- gas-phase dissociative ionization e⁻ + HfCpCl2 → HfCl2⁺ + Cp + 2 e⁻: PBE0-D3(BJ)//ωB97X-D3(BJ) (remark: not checked against measurements) thermochemical onset at 0 K 12.09 eV
- gas-phase dissociative ionization e⁻ + BMe(OH2) → BMe + H2O⁺ + 2 e⁻: PBE0-D3(BJ)//ωB97X-D3(BJ) (remark: not checked against measurements) thermochemical onset at 0 K 12.63 eV
- gas-phase electron-impact dissociative ionization WF2(NH2) + e⁻ → NH2⁺ + WF2 + 2e⁻: PBE0-D3(BJ)//ωB97X-D3(BJ) (remark: not checked against measurements; a ground state's spin is unsure) thermochemical onset at 0 K 15.01 eV
- dissociative ionization of gas-phase SeHF by electron impact to give SeF⁺ + H + 2e⁻: CCSD(T)//ωB97X-D3(BJ) (remark: not checked against measurements) thermochemical onset at 0 K 12.85 eV
- reaction SiS2(g) + e⁻ → SiS⁻(g) + S(g): ωB97M-V//ωB97X-D3(BJ) (remark: not checked against measurements) thermochemical onset at 0 K 2.98 eV
- appearance of F⁺ from gaseous HfHF under electron impact (co-products: HfH + 2 e⁻): B2GP-PLYP-D3(BJ)//ωB97X-D3(BJ) (remark: not checked against measurements) thermochemical onset at 0 K 24.14 eV
- gas-phase dissociative ionization e⁻ + SiMeI → SiMe + I⁺ + 2 e⁻: CCSD(T)//ωB97X-D3(BJ) (remark: not checked against measurements) thermochemical onset at 0 K 13.27 eV
- the gas-phase dissociative electron attachment e⁻ + GeHI2 → GeHI⁻ + I: B2GP-PLYP-D3(BJ)//ωB97X-D3(BJ) (remark: not checked against measurements) thermochemical onset at 0 K -0.01 eV
- the gas-phase dissociative ionization e⁻ + BEtCl → BEt + Cl⁺ + 2 e⁻: r2SCAN-D4//ωB97X-D3(BJ) (remark: not checked against measurements) thermochemical onset at 0 K 17.60 eV
- gas-phase dipolar dissociation e⁻ + Co(CO)2(NO)(PH3) → Co(CO)(NO)(PH3)⁻ + CO⁺ + e⁻: PBE0-D3(BJ)//ωB97X-D3(BJ) (remark: not checked against measurements) thermochemical onset at 0 K 14.38 eV
- appearance of I⁺ from gaseous POI2 under electron impact (co-products: POI + 2 e⁻): ωB97M-V//ωB97X-D3(BJ) (remark: not checked against measurements) thermochemical onset at 0 K 10.78 eV
- reaction MoO2I(g) + e⁻ → MoO2⁻(g) + I(g): PBE0-D3(BJ)//ωB97X-D3(BJ) (remark: not checked against measurements) thermochemical onset at 0 K 1.15 eV
- the gas-phase dissociative electron attachment e⁻ + AsI3 → AsI2⁻ + I: r2SCAN-D4//ωB97X-D3(BJ) (remark: not checked against measurements; a ground state's spin is unsure) thermochemical onset at 0 K -0.08 eV
- electron-impact ion-pair formation from gas-phase Hf(SH)2 yielding Hf(SH)⁺ and SH⁻: r2SCAN-D4//ωB97X-D3(BJ) (remark: not checked against measurements) thermochemical onset at 0 K 8.50 eV
- gas-phase dissociative electron attachment e⁻ + AlH2Ph → AlH2⁻ + Ph: r2SCAN-D4//ωB97X-D3(BJ) (remark: not checked against measurements) thermochemical onset at 0 K 2.73 eV
- appearance of Cl⁺ from gaseous TeOCl under electron impact (co-products: TeO + 2 e⁻): PBE0-D3(BJ)//ωB97X-D3(BJ) (remark: not checked against measurements) thermochemical onset at 0 K 15.58 eV
- GaH2⁺ + PH3 + 2e⁻ channel in electron ionization of gas-phase GaH2(PH3): CCSD(T)//ωB97X-D3(BJ) (remark: not checked against measurements) thermochemical onset at 0 K 7.45 eV
- NbCl5⁺ + AsH3 + 2e⁻ channel in electron ionization of gas-phase NbCl5(AsH3): PBE0-D3(BJ)//ωB97X-D3(BJ) (remark: not checked against measurements) thermochemical onset at 0 K 10.51 eV
- gas-phase electron-impact dissociative ionization Ga(SiH3)3 + e⁻ → SiH3⁺ + Ga(SiH3)2 + 2e⁻: PBE0-D3(BJ)//ωB97X-D3(BJ) (remark: not checked against measurements) thermochemical onset at 0 K 10.98 eV
- gas-phase ion-pair formation e⁻ + RhCp(N2) → Rh(N2)⁺ + Cp⁻ + e⁻: PBE0-D3(BJ)//ωB97X-D3(BJ) (remark: not checked against measurements; a ground state's spin is unsure) thermochemical onset at 0 K 8.75 eV
- the gas-phase ion-pair formation e⁻ + Al(SiMe3)Cl2 → AlCl2⁻ + SiMe3⁺ + e⁻: ωB97M-V//ωB97X-D3(BJ) (remark: not checked against measurements) thermochemical onset at 0 K 6.80 eV
- gas-phase electron-impact dissociative ionization In(SiH3)3 + e⁻ → SiH3⁺ + In(SiH3)2 + 2e⁻: r2SCAN-D4//ωB97X-D3(BJ) (remark: not checked against measurements) thermochemical onset at 0 K 10.74 eV
- reaction NHCl(g) + e⁻ → NH⁻(g) + Cl(g): ωB97M-V//ωB97X-D3(BJ) (remark: not checked against measurements) thermochemical onset at 0 K 2.38 eV
- the gas-phase ion-pair formation e⁻ + MoCpH(CO)3 → MoCpH(CO)2⁻ + CO⁺ + e⁻: B2GP-PLYP-D3(BJ)//ωB97X-D3(BJ) (remark: not checked against measurements) thermochemical onset at 0 K 14.44 eV
- electron-impact ion-pair formation of Y⁺ and F⁻ from gas-phase YF: ωB97M-V//ωB97X-D3(BJ) (remark: not checked against measurements; a ground state's spin is unsure; spin-contaminated) thermochemical onset at 0 K 9.69 eV
- reaction SOF(g) + e⁻ → SO⁻(g) + F(g): B2GP-PLYP-D3(BJ)//ωB97X-D3(BJ) (remark: not checked against measurements) thermochemical onset at 0 K 2.52 eV
- gas-phase ion-pair formation e⁻ + Nb(vinyl)Cl4 → NbCl4⁻ + C2H3⁺ + e⁻: ωB97M-V//ωB97X-D3(BJ) (remark: not checked against measurements; far from the other functionals) thermochemical onset at 0 K 7.66 eV
- gas-phase dissociative ionization e⁻ + EtCOMe → CH3CHC(O)CH3⁺ (rearranged) + H + 2 e⁻, parent molecule: 2-butanone: B2GP-PLYP-D3(BJ)//ωB97X-D3(BJ) (remark: this method's mean absolute error is over its lab check's limit) thermochemical onset at 0 K 10.69 eV
- gas-phase ion-pair formation e⁻ + MoOCl(NMe2) → MoOCl⁻ + NMe2⁺ + e⁻: CCSD(T)//ωB97X-D3(BJ) (remark: not checked against measurements; some of this molecule's thresholds have a large triples correction; a ground state's spin is unsure; the ion is taken intact, though it has a lower isomer) thermochemical onset at 0 K 10.83 eV
- the gas-phase dissociative ionization e⁻ + BF2(OH) → BF(OH) + F⁺ + 2 e⁻: ωB97M-V//ωB97X-D3(BJ) (remark: not checked against measurements) thermochemical onset at 0 K 24.72 eV
- gas-phase ion-pair formation e⁻ + InH3(OMe2) → InH3⁻ + Me2O⁺ + e⁻: ωB97M-V//ωB97X-D3(BJ) (remark: not checked against measurements) thermochemical onset at 0 K 9.80 eV
- appearance of Cl⁺ from gaseous SiH2ClBr under electron impact (co-products: SiH2Br + 2 e⁻): r2SCAN-D4//ωB97X-D3(BJ) (remark: not checked against measurements) thermochemical onset at 0 K 17.58 eV